- the aqueous cleavage of the Ti-O bond of Ti(OH)2F-OTi(OH)3 (a cluster model of TiO2) by acid hydrolysis with H3O⁺, 3 further explicit waters, etchant at 1 mol/L, hydrolysis: PBE0-D3(BJ)/SMD//B3LYP-D4 (remark: this method missed its lab check; includes the metal's uptake of water; the metal may hold too few waters; forms with a further bridge, which can be much lower, were left out) Gibbs free energy of association of the separated reactants into the reactant complex at 25 °C -6.3 kJ/mol, transition-state Gibbs energy with respect to the separated reactants (Ti–O scission, 25 °C) 39.7 kJ/mol, relative Gibbs energy of the post-reaction complex (25 °C, separated reactants as zero) 24.3 kJ/mol
- non-crystalline HfO2 carrying 6.7 OH per nm² of surface, O atom (bonded to C; one of 2 alike) of intact adsorbed Co(CO)3(NO), adsorbed at an areal density of 0.84/nm²: r²SCAN ΔSCF on r²SCAN+rVV10 geometries (remark: not checked against measurements; one small patch, and a learned potential made the glass; less sure, as electrons probably drifted into a level that the hole pulls down) O 1s core-level shift (CLS) from the line of O bound to C in gas-phase Co(CO)3(NO) -1.01 eV, final-state contribution to the O 1s core-level shift relative to O bonded to C in gas-phase Co(CO)3(NO) -1.13 eV
- anatase TiO2 (space group I41/amd), Ni on Ti's site, charge -2, spin 1, about D2d symmetry, nucleus: O with 2 Ti at 1.83 to 1.91 Å and 1 Ni at 2.01 Å, 2.01 Å from the atom with the most spin, mean of 4 alike: HSE06 a_iso(¹⁷O) -22.9 MHz, anisotropic ¹⁷O hyperfine coupling constant b (A∥ = a + 2b) -2.94 MHz, ¹⁷O nuclear quadrupole coupling e²Qq/h -1.19 MHz, asymmetry parameter of the electric-field-gradient (EFG) tensor 0.15, site spin magnetisation (Voronoi-cell integration) 0.027 electrons, s contribution to the site's PAW-sphere spin magnetisation 0.005 electrons
- hydroxylated α-cristobalite SiO2(101) (single silanols, 4.9 OH/nm²), reaction Y-O-H* + ZnEt2 → Y-O-ZnEt* + C2H6 (next cycle's ligand exchange; following O-H* + YCp3 → O-Y(C5H5)2* + CpH and then O-Y(C5H5)2* + H2O → O-Y(C5H5)(OH)* + CpH and then O-Y(C5H5)(OH)* + H2O → O-Y(OH)2* + CpH; the grafted Y is bonded to three O and one OH of the surface), slab area 1.63 nm² per cell: transition-state theory on RPBE//r²SCAN+rVV10 (remark: r2SCAN+rVV10 missed its lab check on barriers; a surface group had already gained or lost an atom, unlike in the equation; the reference surface relaxed to a lower form; the starting fragment isn't quite the equation's) log10 of the pseudo-first-order rate constant (s⁻¹) for reaction of a free site with the gas at 1 Torr and 100 °C -16.5, log10 of the pseudo-first-order rate constant (s⁻¹) for reaction of a free site with the gas at 1 Torr and 200 °C -12.9, log10 of the pseudo-first-order rate constant (s⁻¹) for reaction of a free site with the gas at 1 Torr and 300 °C -10.6, log10 of the pseudo-first-order rate constant (s⁻¹) for reaction of a free site with the gas at 1 Torr and 400 °C -8.9
- NH2/H co-terminated Si(100)-(2×1), one of each per dimer, NH2 aligned on one side of the row, recoil ejection of Si from the surface, Si launched straight out along the surface normal, E_recoil = 13.48 eV, 4×Si-Si bonds, 3.49 Å under the highest atom, A = 1.18 nm², T = 0 K, one run: r²SCAN molecular dynamics height gained by the silicon atom after 56.91 fs 3.56 Å, height gained by the silicon atom after 67.41 fs 4.01 Å, height gained by the silicon atom after 80.35 fs 4.52 Å, height gained by the silicon atom after 95.35 fs 5.04 Å, height gained by the silicon atom after 109.57 fs 5.50 Å
- B/Ru(10-15) (stepped surface), boron coverage of 1.0 nm⁻², most stable position: r²SCAN+rVV10 on rescaled rev-vdW-DF2 geometries (remark: the same calculation in rev-vdW-DF2 missed its lab check on pure metals) E_ads(B) vs. BH3(g) − 3/2 H2(g) (exothermic if < 0) -1.95 eV
- gaseous Cu(OMe)2, name: dimethoxocopper: G0W0@ωB97X-D3(BJ)//ωB97X-D3(BJ) (remark: not checked against measurements) binding energy of occupied level 7, counted from the highest, with levels of like energy grouped 11.1 eV, binding energy of occupied level 8, counted from the highest, with levels of like energy grouped 11.6 eV, binding energy of occupied level 9, counted from the highest, with levels of like energy grouped 12.2 eV, binding energy of occupied level 10, counted from the highest, with levels of like energy grouped 12.7 eV, binding energy of occupied level 11, counted from the highest, with levels of like energy grouped 12.7 eV, binding energy of occupied level 12, counted from the highest, with levels of like energy grouped 13.1 eV
- a-In-Zn-O (cation ratio In:Zn = 1:5), Zn atom (bonded to 4 O at 1.91 to 2.05 Å), defect-free quenched configuration #5: HSE06 on r²SCAN geometries (remark: such values missed their lab check; a learned potential made the glass) ⁶⁷Zn NMR quadrupolar coupling parameter C_Q 29.0 MHz
- bare β-Si3N4(0001), C atom (in C5HF6O2; bonded to H and 2 C, and to Si of the surface) of reacted hexafluoroacetylacetone (enol) (split into C5HF6O2 (on N and Si) and H (on N)), coverage 0.67 per nm²: r²SCAN on r²SCAN+rVV10 geometries (remark: the surface is metastable, as it has a lower form; other products may be lower) net Bader charge of the carbon atom in the ground state -0.68 e, Bader charge on core-ionised C, counting the hole's positive charge -1.24 e, Bader electrons gained by the adsorbate upon core-hole creation (overestimates the charge transfer) 0.46
- pristine Rh(111), band of the symmetric N-C stretch of CH3 bonded to N (one mode per cell) at the reacting site after the step SiMe3(NMe2) → SiMe3* + NMe2*, supercell cross-section 1.0 nm²: rev-vdW-DF2 (remark: such values missed their lab check in r2SCAN+rVV10; the product may have lower forms) ν̃_harm 893 1/cm
- ferroelectric Pca2_1 HfO2(001) film sandwiched between N-terminated TiN(111) electrodes under short-circuit conditions, 8 cation planes thick, rock-salt TiN strained to fit the film, abrupt single-domain model, polarization counted from cubic fluorite, at the interface that the polarization points toward: r²SCAN+rVV10 (remark: not checked against measurements; an electrode reconstructed; the film reconstructed here) interfacial O–Ti contact density (O in the film, Ti in the electrode) 1.3 per nm², smallest interatomic separation between film-side O and electrode-side Ti 2.03 Å, mean contact distance d(O_film–Ti_electrode) 2.03 Å, interfacial Hf–N contact density (Hf in the film, N in the electrode) 14.0 per nm², smallest interatomic separation between film-side Hf and electrode-side N 2.25 Å, mean contact distance d(Hf_film–N_electrode) 2.57 Å
- amorphous Ga2O3, O atom (bonded to 3 Ga; 3.56 Å from the defect) at interstitial H (charge -1; as a hydroxyl; nearest metals Ga at 2.5 Å, Ga at 2.5 Å, Ga at 2.8 Å, Ga at 2.9 Å and Ga at 3.1 Å): r2SCAN (remark: not checked against measurements; a learned potential made the glass; metals trap two of the electrons; without the cell's charged background, about 0.2 eV higher per unit of positive charge; with the core hole its sign may differ) initial-state ΔBE(O 1s) vs. the O mean in the defect-free film 0.18 eV, O 1s BE shift (initial state only, same atom, defective minus pristine) 0.01 eV
- second TS for breaking the Si-Si bond of SiF3-SiH(SiH3)2 (model cluster for silicon) by OH⁻ in water, 3 further explicit waters, etchant at 1 mol/L, associative path; at this point: Si-Si breaks: B3LYP-D4/C-PCM interatomic distance r(Si-Si) for the bond to the departing group 3.212 Å, magnitude of the imaginary vibrational frequency 79 1/cm
- cubic SrTiO3 (Pm-3m) with a 12.5% Zr fraction on the Ti sublattice (2.1×10²¹ cm⁻³), periodic dopants in the neutral charge state, lattice vectors of the r2SCAN-relaxed undoped host: r2SCAN (remark: not checked against measurements; forms that distort the whole host were lower) mean linear eigenstrain of the cell 0.821 %, solute lattice expansion coefficient (linear strain per solute number density) 3.91 Å^3, computed strain-only band gap change ΔE_g on doping -0.055 eV
- amorphous In-Ga oxide (In:Ga = 1:5), Ga atom (bonded to 4 O; 2.62 Å from the defect) at interstitial H (charge +1; as a hydroxyl; nearest metals Ga at 2.4 Å, Ga at 2.5 Å, Ga at 2.6 Å, Ga at 2.8 Å and Ga at 3.1 Å): HSE06 on r²SCAN geometries (remark: such values missed their lab check; a learned potential made the glass; includes a lasting rearrangement of the glass) quadrupole interaction constant C_Q of the ⁷¹Ga nucleus -9.2 MHz
- Ti2AlN (space group P6_3/mmc), Mn diffusion by exchange with a vacancy, substituting for Al, as a complex with a vacant Al site: optB86b-vdW on r²SCAN geometries (remark: not checked against measurements) solute–vacancy binding energy (positive = attractive) -0.05 eV
- cubic La2O3 (space group Ia-3), In-for-La substitution (In_La), site 8a, first coordination shell 6 × O, average site–O distance 2.45 Å: G0W0@r²SCAN + r²SCAN relaxation energies (remark: r2SCAN misplaces the host's 4f levels; the host's gap may be too narrow; not converged with the cell's size; not checked against measurements) (0/2−) transition level above the valence band 4.08 eV
- adsorbate-free AlN(10-10), ordered monolayer of the carboxylic acid C7H6O2 (R-COOH → RCOO* + H*, R = phenyl, H* on a surface anion), 2-molecule cell, 2.59 molecules/nm²: rev-vdW-DF2 (remark: this kind of calculation missed its lab check; such changes were mostly too negative) ΔWF upon coating (vacuum-level offset, band bending not included) -1.62 eV
- baddeleyite (ZrO2), Cl-for-O substitution complexed with a N-for-O substitution (Cl_O–N_O), charge +1, spin 1/2, on the O site with 3 Zr at a mean 2.09 Å and the O site with 3 Zr at a mean 2.09 Å, about C1 symmetry, nucleus: N with 3 Zr at 2.16 to 2.23 Å, part of the defect and with the most spin: r²SCAN on HSE06 geometries (remark: this charge is never the stable one; in a test radical the isotropic part was over 25% off the all-electron value) isotropic ¹⁴N hfcc 42.1 MHz, ¹⁴N dipolar HFCC A_dip (A∥ = A_iso + 2A_dip) 36.5 MHz
- one-layer AgSbP2S6 sheet adopting the CuInP2S6 structure, structure relaxed starting from a polar configuration: r²SCAN+rVV10 (remark: not checked against measurements; it has no polar well) valence band maximum at 0.47 of the way from Γ to M relative to the upper vacuum level -6.046 eV, vacuum-aligned CBM at K (top-side vacuum reference) -4.128 eV
- GaN, F-for-N substitution complexed with a Ge-for-Ga substitution (F_N–Ge_Ga), spin magnetic moments of 0 and 1 μB in charge states +3 and +2, respectively: HSE06 (remark: one charge is never the lowest (negative U); the pair isn't bound at some charges; one vibration describes it poorly; such barriers missed their lab check, and real ones can be far lower) classical thermal barrier for hole capture from the 1D configuration-coordinate model, starting charge state +2 0.00 eV
- a-In-Zn-O (cation ratio In:Zn = 2:1), O atom (bonded to 3 In and 1 Zn at 1.99 to 2.23 Å), defect-free quenched configuration #8: HSE06 on r²SCAN geometries (remark: such values missed their lab check; a learned potential made the glass; the sign means little, as η is near 1) ¹⁷O C_Q -2.71 MHz
- α-Al2O3(0001) (hydroxylated, bridging OH: 15.3 nm⁻²), band of the bend of OH bonded to two Al (the 2nd highest in wavenumber of 4 such; one mode per cell) at the reacting site after the step O-SiMe3* + ZnEt2 → O-ZnEt* + SiMe3Et (earlier: SiMe3(NMe2) binds at O-H and loses NMe2 as HNMe2), supercell cross-section 1.4 nm²: rev-vdW-DF2 (remark: not checked against measurements; the product may have lower forms) infrared intensity I_⊥ (per cell, field perpendicular to the surface plane) 19 km/mol
- molybdenite (MoS2) (space group P6_3/mmc), O-for-S substitution complexed with a Ti-for-Mo substitution (O_S–Ti_Mo), 2H polytype, at the measured lattice, charge -1, Cs symmetry, local vibrational mode: the 2nd highest of 3: RPBE (remark: may lie within the host's longitudinal optical band) ν_harm 475 1/cm
- α-NbO2 (space group I4_1/a), P-for-O substitution (P_O), 3-coordinate 16f site with Nb neighbors at d_mean = 2.04 Å, in the growth limit that most favors the defect, μ_P = -0.87 eV and μ_O = -3.52 eV taking the pure elements as zero: r²SCAN with HSE06 band edges (remark: a lower state may be missing; not checked against measurements) charge-state +1 formation energy (E_F at the VB maximum) 2.72 eV, charge-state -1 formation energy (E_F at the VB maximum) 4.76 eV, formation energy ΔE_f with the Fermi level at the center of the bandgap 3.47 eV
- W (space group Im-3m), ordered alloy with Mn on 1 of 16 W sites, neutral W15Mn cell of symmetry Pm-3m, in tension along [100], other stresses relaxed: r2SCAN total magnetization per 16-atom cell under 0% tensile strain 2.77 μB, total magnetization per 16-atom cell under 1% tensile strain 2.78 μB, total magnetization per 16-atom cell under 2.5% tensile strain 2.82 μB, total magnetization per 16-atom cell under 5% tensile strain 2.8 μB, total magnetization per 16-atom cell under 7.5% tensile strain 2.74 μB, total magnetization per 16-atom cell under 10% tensile strain 2.73 μB
- the reaction Ir(C2H4)2(acac)(g) + 2 N2H4(g) → Ir(s) + 3/2 C2H4(g) + 4 HCN(g) + 2 CO(g) + 13/2 H2(g), acac: acetylacetonate: r²SCAN+rVV10//rev-vdW-DF2 (remark: this method missed its lab check, putting depositions too far uphill) reaction energy without zero-point or thermal corrections 8.68 eV, free energy of reaction, ΔG_r, at 200 °C and a partial pressure of 1 bar for each gas -0.64 eV, free energy of reaction, ΔG_r, at 300 °C and a partial pressure of 1 bar for each gas -2.19 eV, free energy of reaction, ΔG_r, at 400 °C and a partial pressure of 1 bar for each gas -3.75 eV
- gas-phase ligand exchange PtH2(CH3)Cp + AlH3 → PtH3Cp + AlH2(CH3): r²SCAN-D4 on a saddle from the learned potential OrbMol-v2 (remark: not checked against measurements; DFT didn't confirm this saddle) transition-state energy without ZPE or thermal corrections vs. the free reactants (singlet route, step 2 of 2) -43.2 kJ/mol
- a-In-Ga-O (cation ratio In:Ga = 2:1), O atom (neighbours Ga at 1.81 Å (which has 4 O), Ga at 1.90 Å (4 O), In at 2.13 Å (6 O); 3.4 Å from the defect) at an O vacancy (charge 0; the missing O was bonded to 1 In and 2 Ga; nearest metals In at 1.5 Å, Ga at 1.9 Å, In at 3.2 Å, Ga at 3.2 Å and Ga at 3.4 Å): r²SCAN ΔSCF (remark: not checked against measurements; a learned potential made the glass; includes a lasting rearrangement of the glass) oxygen 1s core-level binding energy minus its mean value in the film without defects 0.27 eV
- Si-O bond breaking by OH⁻ in the water-solvated Si(CH3)(OH)2-OSiH3 cluster model of a low-permittivity organosilicate, without additional explicit water molecules, etchant 1 mol L⁻¹, associative route: DLPNO-CCSD(T)/CBS//B3LYP-D4 plus ωB97M-V/SMD solvation (remark: this method missed its lab check; the change with temperature is unreliable; with so few waters the barrier may be far off) log10 of the pseudo-first-order Eyring rate constant per bond in s⁻¹ at 80 °C and 1 mol/L etchant 3.8
- SiH2I2* dissociating to SiHI2* + H* on Co/Si-terminated CoSi(100) at 0.6 iPr-dad/nm², 1.56 nm² cell, iPr-dad: 1,4-diisopropyl-1,4-diazabutadiene: optB88-vdW//rev-vdW-DF2 (remark: the same calculation in rev-vdW-DF2 missed its lab check on clean surfaces' barriers) transition-state energy referenced to the vapour-phase reactant -2.29 eV
- gaseous GeH(NH2), name: amidohydridogermanium: binary-encounter-Bethe (BEB) theory on G0W0 levels//ωB97X-D3(BJ) (remark: not checked against measurements) total electron impact ionisation cross-section at 10 eV 0.218 Å², total electron impact ionisation cross-section at 12 eV 0.885 Å², total electron impact ionisation cross-section at 15 eV 2.03 Å², total electron impact ionisation cross-section at 20 eV 3.69 Å², total electron impact ionisation cross-section at 30 eV 5.79 Å², total electron impact ionisation cross-section at 50 eV 7.14 Å²